Formula & Symmetry & Functional & Remark & Electron effective mass [mₑ] \\
\hline
CaInAsO & P63mc & r²SCAN & - & 0.17 \\
SrGaAlTeSe3 & Aem2 & PBEsol & - & 0.30 \\
InAl2As3 & Pmn21 & LDA & - & 0.07 \\
Ba5AsP7 & Cm & mTASK & doubtful & 0.66 \\
ZnInGaTe2Se2 & C2 & N12 & - & 0.11 \\
SrLaS2F & P4/nmm & vdW-DF-cx & doubtful: the gap is so narrow that the bands may be inverted & 0.39 \\
Al2CO & R-3m & TPSS & - & 0.28 \\
AgCuAl2S4 & I-42m & PBEsol & - & 0.21 \\
Fr2SnCl4 & I4/mmm & r²SCAN & - & 0.28 \\
La2TaNbS8 & C2 & PBEsol & - & 0.43 \\
K2Be2PAs & P-6m2 & mTASK & - & 0.54 \\
RbAuF6 & R-3 & LDA & doubtful & 4.60 \\
ScNbO4 & C2/m & PBEsol & - & 1.00 \\
Fr2CaZnI6 & P-3m1 & r2SCAN+SOC & doubtful & 0.55 \\
Na2In2SeTe3 & C2 & optPBE-vdW & - & 0.20 \\
Sr2Y2AgAuSe2Te4 & Amm2 & PBEsol & - & 0.73 \\